DFT results

formula; symmetry; system; theory; remark; result
B1-phase Al0.67Sc0.33N with La occupying 2.08% of cation sites; -; no applied stress, one SQS realization with cell contents Al31Sc16LaN48; GGA-PBEsol; the same calculation in r2SCAN+rVV10 missed its lab check; energy difference from the wurtzite phase, E − E_wurtzite 81.1 meV per formula unit
amorphous InGaO_x (In/Ga = 1/1); -; "O atom (bonded to 3 In and 1 Ga; 2.93 Å from the defect) at interstitial H (charge +1; as a hydroxyl; nearest metals Ga at 2.5 Å, Ga at 2.6 Å, In at 2.7 Å, In at 3.0 Å and In at 3.0 Å)"; r²SCAN; "not checked against measurements; a learned potential made the glass; without the cell's charged background, about 0.2 eV higher per unit of positive charge; with the core hole its sign may differ"; "O 1s binding energy shift in the initial-state approximation, relative to the O mean in the pristine film 0.05 eV; defect-induced initial-state shift in the O 1s binding energy of the same atom 0.25 eV"
m-hafnium oxide; -; Cu in an interstitial position next to substitutional Si on the Hf site (Cu_i–Si_Hf), charge +1, C1 symmetry, local vibrational mode: the only one, mainly a stretch of O-Si; HSE06 at r2SCAN's lattice; "its lab check passed, but had no case like this; the structure may be metastable in r2SCAN; may lie within the host's longitudinal optical band"; harmonic frequency 860 cm⁻¹
gaseous BH3; -; at 10 Pa with 100 Pa N2 as the bath gas; ωB97M-V//PBE0-D3(BJ); not checked against measurements; "log10 of the thermodynamic equilibrium fraction of formula units found as monomers at T = 100 °C -6.1; log10 of the thermodynamic equilibrium fraction of formula units found as monomers at T = 200 °C -3.6; log10 of the thermodynamic equilibrium fraction of formula units found as monomers at T = 300 °C -2.0; log10 of the thermodynamic equilibrium fraction of formula units found as monomers at T = 400 °C -0.9"
Cl-covered Si(111); -; reaction GeCl2(g) + Cl* → GeCl3* (insertion in a surface bond) at a surface Si atom, 1.15 nm² cell; r2SCAN+rVV10; not checked against measurements; "transition-state energy above the adsorbed reactants 1.45 eV; E(TS) − E(separated reactants) 1.13 eV; activation barrier for the reverse reaction 0.73 eV; overall activation energy (maximum energy increase from any state to any later state) 1.45 eV"
zinc-blende GeSi; F-43m; B on Si's site, ordered model, charge -1, no free-carrier scattering; PBEsol (partly with r2SCAN force constants) + T-matrix and Boltzmann transport; "the same calculation in r2SCAN missed its lab check on dopants that give free carriers; the real, disordered material conducts heat much less well"; "critical defect concentration for a 10% drop in κ_L at room temperature 3.6e+19 per cm³; critical defect concentration for a 50% drop in κ_L at room temperature 7.3e+20 per cm³"
surface dissociation step NiI2* + * → NiI* + I* on Ni/Si-terminated NiSi(111); -; -; r2SCAN+rVV10//rev-vdW-DF2; this method puts whole depositions too far uphill; ΔE_rxn (species adsorbed separately) -0.71 eV
α-cristobalite SiO2(101) slab terminated by 4.9 single Si–OH groups per nm² of surface; -; etch step (*CH2)SiF2(CH3) + H2O(g) → *CH3 + SiF2(CH3)(OH)(g) (H2O breaking the last Si-C back bond), lateral cell size: 1.63 nm²; HSE06-D3(BJ)//r2SCAN+rVV10; not checked against measurements; "pre-reaction adsorption energy (negative = favorable) -0.71 eV; relative energy of the separated products (separated reactants = 0) -0.57 eV; overall reaction energy at the best site identified (reactants and products both separated) -0.63 eV; reaction energy from separated reactants to adsorbed products -1.03 eV; desorption energy of the gas-phase product 0.46 eV"
amorphous In-Ga-Zn oxide (In:Ga:Zn = 3:1:2); -; "O atom (bonded to 2 In and 1 Ga; 3.00 Å from the defect) at interstitial H (charge +1; as a hydroxyl; nearest metals Zn at 2.3 Å, Zn at 2.3 Å, In at 2.6 Å, In at 2.9 Å and In at 3.0 Å)"; r²SCAN; "such values missed their lab check; a learned potential made the glass"; "oxygen-17 quadrupolar coupling C_Q 4.88 MHz; quadrupolar asymmetry parameter η_Q 0.37"
clean TiN (100) facet; -; "reaction BuPO3H2 → O2P(OH)Bu* + H* (by O-H scission, with the H going to the surface's N; BuPO3H2 = butylphosphonic acid), lateral cell area 1.16 nm², under 10 Pa of gas"; transition-state theory on rev-vdW-DF2//r2SCAN+rVV10; "this method missed its lab check on sticking probabilities; no saddle was found; the adsorbed molecule has all but reacted; the product can fall back, so it assumes a further step that takes 1 s"; "lg(r_net / s⁻¹) per site, competing pathways excluded, T = 150 °C 4.3; lg(r_net / s⁻¹) per site, competing pathways excluded, T = 250 °C 4.3; lg(r_net / s⁻¹) per site, competing pathways excluded, T = 350 °C 2.3; lg(r_net / s⁻¹) per site, competing pathways excluded, T = 450 °C -0.1"
lone Sr atom on free-standing graphene with a V3 trivacancy; -; -; RPBE on r2SCAN+rVV10 geometries; "not checked against measurements; the saddle is unconfirmed; assumes that the spin changes freely; leaving the opening costs more"; penetration barrier through the sheet from the landing site 3.30 eV
Al-doped polar orthorhombic Hf0.5Zr0.5O2 (Pca2₁) with Al on 12.5% of cation sites and charge-compensating vacancies on 3.12% of O sites; -; no applied stress, one SQS realization with cell contents Hf14Zr14Al4O62; GGA-PBEsol; "not checked against measurements; a more distorted form of the stress-free polar phase is lower; uncertain, as one strain is very soft"; "B_VRH 167 GPa; modulus of rigidity (Hill average) 56 GPa"
amorphous TiO2 with 4.1 OH per nm²; -; "reaction O-H* + Ru(tmm)(CO)3 → O-Ru(CO)3(tmm·H)* (Ru(tmm)(CO)3 = tricarbonyl(trimethylenemethane)ruthenium) at a full inhibitor layer of 3-hexyne (bound by hexyne + H* → C6H11*; 2.7 per nm²), 1.46 nm² cell, gas at 10 Pa"; transition-state theory on rev-vdW-DF2//r2SCAN+rVV10; "not checked against measurements; one patch of a glass that a learned potential made; the product can fall back, so it assumes a further step that takes 1 s; with estimated vibrations"; "lg(r_net / s⁻¹) per site, competing pathways excluded, T = 150 °C -23.6; lg(r_net / s⁻¹) per site, competing pathways excluded, T = 250 °C -21.8; lg(r_net / s⁻¹) per site, competing pathways excluded, T = 350 °C -20.5"
cubic Ag (silver); Fm-3m, No. 225; four-layer ABAB-stacked (hexagonal) inclusion on (111), two-interface total; RPBE on r2SCAN geometries; not checked against measurements; fault energy per unit area 25.5 mJ/m²
amorphous Ga2O3; -; Ga atom (bonded to 6 O at 1.89 to 2.17 Å), defect-free, quenched sample 2; LAK on r2SCAN geometries; "such values missed their lab check; a learned potential made the glass"; ⁷¹Ga quadrupole coupling constant (C_Q) -11.9 MHz
nonpolar orthorhombic Pbcn HfO2 co-doped with 12.5% Al on the cation sublattice and 6.25% F on the anion sublattice; -; no applied stress, one SQS realization with cell contents Hf28Al4O60F4; r²SCAN; not checked against measurements; "shortest edge length of the pseudo-cubic unit cell 4.857 Å; intermediate pseudocubic lattice parameter 5.172 Å; longest pseudocubic lattice parameter 5.662 Å"
triclinic ordered Hf0.5Zr0.5O2; P-1, No. 2; substitutional P on the Zr site (P_Zr), ordered alloy; r2SCAN with HSE06 band edges; "such peaks were too low in GaN; this method missed its lab check on levels"; photoluminescence peak energy for radiative recombination of a valence-band hole with the defect in charge state -1 1.56 eV
SiFI(ads) → SiF(ads) + I(ads) on Si-terminated C54-phase TiSi2(111); -; -; RPBE//rev-vdW-DF2; not checked against measurements; ΔE_rxn (species adsorbed separately) 0.05 eV
one Ne atom on free-standing monolayer h-BN with a four-atom hole (one N and its three neighbours) whose 6 rim atoms each carry one H; -; at the transition state for passing through; r2SCAN+rVV10; -; "distance from the midplane of the sheet 0.02 Å; radial distance from the surface normal through the defect centre 0.13 Å; QTAIM charge of Ne -0.03 e; smallest separation between the guest neon and any hydrogen atom of the host sheet 1.92 Å; smallest separation between the guest neon and any nitrogen atom of the host sheet 2.64 Å; average in-plane displacement of the opening's nearest atoms away from the guest 0.06 Å"
ZrB2; P6/mmm; Ni on B's site, rich limits set by the pure elements or spontaneous vacancies, ignoring other compounds; PBEsol on r2SCAN geometries; "not checked against measurements; may not be converged with the cell's size"; "solution energy of Ni under Zr-rich conditions, relative to bulk Ni 0.43 eV; solution energy of Ni under B-rich conditions, relative to bulk Ni 2.05 eV"
amorphous oxide with a metal composition of In:Ga:Zn = 2:1:3; -; "In atom (bonded to 6 O; 3.60 Å from the defect) at interstitial H (charge -1; as H on metal; nearest metals Zn at 1.6 Å, Zn at 1.9 Å, Zn at 2.8 Å, Zn at 3.0 Å and In at 3.1 Å)"; r²SCAN; "such values missed their lab check, which had only other elements; a learned potential made the glass; the structure isn't a minimum in HSE06; usually not the lowest form at this charge; the sign means little, as η is near 1"; "¹¹⁵In C_Q 301 MHz; quadrupolar asymmetry parameter η_Q 0.94"
*HCOOH → *CHOH + *O on Mo(110) predosed with oxygen to 6.2 atoms nm⁻²; -; periodic surface cell of 1.12 square nanometres; harmonic transition-state theory on rev-vdW-DF2; "this method missed its lab check on clean surfaces' barriers; the layer rearranges into a higher form than its reference, and a lower one may exist; the barrier may be too high, as the path starts above the reactants' lowest state"; "decadic logarithm of the forward rate coefficient in s⁻¹ at 200 °C 9.5; decadic logarithm of the forward rate coefficient in s⁻¹ at 300 °C 10.2; decadic logarithm of the forward rate coefficient in s⁻¹ at 400 °C 10.6"
H2–MoSi2(110) adsorption system (tetragonal substrate, molybdenum/silicon surface termination); -; -; RPBE//rev-vdW-DF2; the same calculation in rev-vdW-DF2 missed its lab check on binding energies; "harmonic free energy of adsorption at 10 Pa and 200 °C 0.60 eV; harmonic free energy of adsorption at 10 Pa and 300 °C 0.79 eV; harmonic free energy of adsorption at 10 Pa and 400 °C 0.98 eV"
B3 aluminum phosphide; -; substitutional Ti on the Al site (Ti_Al), defects of charge +1, ignoring scattering from mobile carriers; r2SCAN + T-matrix and Boltzmann transport; "this method missed its lab check on dopants that give free carriers; the defect's scattering is probably a little low"; "phonon thermal conductivity at room temperature and a defect density of 1 × 10¹⁷ cm⁻³ 106 W/m·K; lattice thermal conductivity at room temperature for a defect concentration of 1 × 10¹⁸ cm⁻³ 105 W/m·K; lattice thermal conductivity at room temperature for a defect concentration of 1 × 10¹⁹ cm⁻³ 95.5 W/m·K; κ_L at room temperature with 1 × 10²⁰ defects/cm³ 59.7 W/m·K; κ_lat(300 K) at a defect concentration of 1×10²¹ cm⁻³ 23.2 W/m·K"